When a-Ge0.5Ti0.26Zr0.24O2 is calculated with r2SCAN with HSE06's shift (remark: a learned potential made the glass), the theoretical Tauc bandgap Eg is 4.587 eV and the n(633 nm) is 2.000.
We ran r2SCAN with HSE06's shift on a-Sb0.4Te0.27Se0.33 (remark: a learned potential made the glass; this method failed a lab check: Tauc gap, between like materials) and found that its theoretical Tauc bandgap Eg is 0.986 eV.